According to LAK ΔSCF on r2SCAN geometries, an O atom (of a hydroxyl; neighbours Ga at 2.05 Å (which has 3 O), Zn at 2.11 Å (4 O), In at 2.34 Å (6 O); H at 0.983 Å; 0.98 Å from the defect) at interstitial H (charge -1; as a hydroxyl; nearest metals Ga at 2.3 Å, Zn at 2.4 Å, Zn at 2.7 Å, In at 2.8 Å and Ga at 2.8 Å) in amorphous indium gallium zinc oxide with an atomic ratio of In:Ga:Zn = 1:3:2 (remark: a learned potential made the glass; metals trap two of the electrons, and in HSE06 such forms are almost never as stable as charge +1; includes a lasting rearrangement of the glass; without the cell's charged background, about 0.2 eV higher per unit of positive charge) has a core-level O 1s binding-energy shift (relative to its element's mean in the defect-free film) of 1.53 eV. At the LAK ΔSCF on r2SCAN geometries level, a random atom in amorphous Ga-Zn oxide (Ga:Zn = 1:1) (defect-free) (remark: not checked against measurements; a learned potential made the glass) shows a core-level O 1s binding-energy shift (relative to its element's mean in the defect-free film, mean over 64 sites) of -0.07 eV, a core-level O 1s binding-energy shift (relative to its element's mean in the defect-free film, lowest of 64 sites) of -1.07 eV, a core-level O 1s binding-energy shift (relative to its element's mean in the defect-free film, highest of 64 sites) of 0.51 eV, a scatter (1σ) of the core-level O 1s binding-energy shift (over 64 sites) of 0.35 eV, a core-level O 1s binding-energy shift (relative to its element's mean in the defect-free film, mean over the 27 sites where it's bonded to 2 Ga and 1 Zn) of -0.03 eV and a core-level O 1s binding-energy shift (relative to its element's mean in the defect-free film, mean over the 5 sites where it's bonded to 2 Ga and 2 Zn) of -0.11 eV. At the HSE06 ΔSCF level, an O atom (bonded to 2 Si at 1.61 to 1.63 Å with an angle of 171°; 2.7 Å from the defect's centre; 1.4 Å into the amorphous SiO2 from the interface at the C face (000-1) of 4H-SiC) at a C dangling bond (backed by three Si) with added F (charge 0; 0.2 Å into the 4H-SiC from the interface at the C face (000-1) of 4H-SiC) in a stack of N-incorporated SiO2 on the polar surfaces of 4H-SiC (remark: atoms' shifts narrowly missed their lab check; one small model of the interface) shows a core-level O 1s binding-energy shift (relative to the same atom without the defect) of -0.19 eV. According to r2SCAN ΔSCF, an O atom (bonded to 3 Hf at 2.01 to 2.22 Å; 2.5 Å from the defect's centre; 4.9 Å into the monoclinic HfO2(001) from the electrode's outer plane) at F on O's site (2.7 Å into the monoclinic HfO2(001) from the electrode's outer plane) in a stack of monoclinic HfO2(001) between Ti3AlC(001) electrodes (remark: atoms' shifts narrowly missed their lab check; one small model of the interface; atoms move off their sites; the stack's own moments are left out; the shift's zero is unsure by a few tenths of an eV) has a core-level O 1s binding-energy shift (relative to the mean line 3 to 5.5 Å from the metal in the monoclinic HfO2(001) without the defect) of -0.40 eV. At the PBEsol ΔSCF on r2SCAN geometries level, a fluorine–magnesium defect pair (FO–MgZr) in m-ZrO2 (charge -1, on the O site with 3 Zr at 2.05 to 2.16 Å, atom: O with 2 Zr at 1.98 to 2.10 Å and 1 Mg at 2.02 Å, 2.0 Å from the defect) (remark: such values missed their lab check) shows a core-level O 1s binding-energy shift (relative to the same site in the perfect crystal) of -0.58 eV and a core-level O 1s binding-energy shift (relative to the mean over O's sites in the perfect crystal) of -0.80 eV. According to HSE06 ΔSCF, an O atom (bonded to 1 Al at 1.73 Å, 1 Zn at 1.94 Å and 1 In at 2.06 Å; 2.8 Å from the defect's centre; 0.2 Å into the amorphous In3GaZn2O8 from the interface) at an O vacancy with added H (charge +1; 0.8 Å into the amorphous In3GaZn2O8 from the interface) in a stack of amorphous In3GaZn2O8 with an amorphous Al2O3 overlayer (remark: atoms' shifts narrowly missed their lab check; one small model of the interface) has a core-level O 1s binding-energy shift (relative to the same atom without the defect) of 0.14 eV. At the LAK ΔSCF on r2SCAN geometries level, an O atom (neighbours Ga at 1.83 Å (which has 5 O), Ga at 1.88 Å (5 O), Ga at 1.99 Å (6 O); 2.65 Å from the defect) at interstitial H (charge -1; as H on metal; nearest metals Ga at 1.5 Å, In at 2.3 Å, Ga at 3.2 Å, In at 3.3 Å and Ga at 3.3 Å) in amorphous In-Ga-O with In:Ga = 1:1 (remark: not checked against measurements; a learned potential made the glass; usually not the lowest form at this charge; without the cell's charged background, about 0.2 eV higher per unit of positive charge) shows a core-level O 1s binding-energy shift (relative to its element's mean in the defect-free film) of 0.30 eV. At the HSE06 ΔSCF on r2SCAN geometries level, Ca on La's site next to F on O's site in rhombohedral LaAlO3 in R-3c (charge 0, atom: O with 2 Al at 1.88 to 1.89 Å, 1 Ca at 2.52 Å and 3 La at 2.56 to 2.78 Å, 2.5 Å from the defect) (remark: such values missed their lab check) shows a core-level O 1s binding-energy shift (relative to the perfect crystal) of -0.08 eV. According to HSE06 ΔSCF on r2SCAN+rVV10 geometries, an O atom (in OH; bonded to H, and to 2 Hf of the surface) of reacted H2O (split into OH (on Hf) and H (on N)) on aminated monoclinic HfO2(001), with 3.8 bridging NH2 and 3.8 bridging OH per nm² (coverage 0.95 per nm²) (remark: not checked against measurements; the surface is metastable, as it has a lower form; other products may be lower) has a core-level O 1s binding-energy shift (relative to O bonded to 2 H in gaseous H2O) of -4.02 eV. At the HSE06 ΔSCF on r2SCAN+rVV10 geometries level, an O atom (in C4H12NOSi; bonded to H and Si; accepting an H bond from O, donating an H bond to O) of the adsorbed product of the step O-SiH2(NHtBu)* + OH → O-SiH(NHtBu)(OH)* + H (earlier: SiH2(NHtBu)2 binds at O-H and loses NHtBu as tBuNH2) on (101) surface of α-cristobalite SiO2 with a single-silanol density of 4.9 nm⁻² (coverage = 0.61/nm2) (remark: not checked against measurements; the product may have lower forms) shows a core-level O 1s binding-energy shift (relative to O bonded to 2 H in gaseous H2O) of -1.89 eV. According to PBEsol ΔSCF on r2SCAN geometries, a fluorine–tin defect pair (FO–SnGa) in beta-Ga2O3 (charge 0, on the O site with 3 Ga at 1.84 to 1.94 Å and the Ga site with 6 O at 1.94 to 2.07 Å, atom: O with 2 Ga at 1.82 to 1.83 Å and 1 Sn at 2.13 Å, 2.1 Å from the defect) (remark: such values missed their lab check) has a core-level O 1s binding-energy shift (relative to the same site in the perfect crystal) of -0.39 eV and a core-level O 1s binding-energy shift (relative to the mean over O's sites in the perfect crystal) of -0.28 eV. According to PBEsol ΔSCF on r2SCAN+rVV10 geometries, an O atom (in C5H7O2; bonded to C, and to Al of the surface; accepting an H bond from O; one of 2 alike) of reacted acetylacetone (enol) (split into C5H7O2 (on Al) and H (on O)) on pristine α-Al2O3(1-102) (coverage = 0.82/nm2) (remark: not checked against measurements; other products may be lower) has a core-level O 1s binding-energy shift (relative to O bonded to C in gaseous Hacac) of -0.28 eV.